TiNbSi4 in F222, no. 22
functional: PBE
density of states N(E) averaged over approximately E_F ± 0.4 eV: 0.280 states/eV per atom

(100)-oriented Sr2MgB2S6 surface in C2/m, no. 12, film thickness 9.7 Å
functional: HSE06@PBE
ionization energy: 5.11 eV